{"compound": "Ti2Ta4Nb", "space_group": "P-1, #2", "method": "r2SCAN meta-GGA", "reflectance (λ = 450 nm) [%]": 48, "reflectance (λ = 550 nm) [%]": 48, "reflectance (λ = 633 nm) [%]": 55, "reflectance (λ = 650 nm) [%]": 58}
{"compound": "Zr6GaSb2", "space_group": "P-62m, #189", "method": "r2SCAN meta-GGA", "total DOS at the Fermi energy calculated with SOC [per eV per atom]": 0.30}
{"compound": "YGaTe3", "space_group": "Ama2, #40", "method": "HSE06 hybrid DFT", "calculated band gap Eg [eV]": 1.04}
{"compound": "Ba3Mg2In4", "space_group": "C2/m", "method": "r2SCAN meta-GGA", "mean atomic volume [Å3/atom]": 34.8}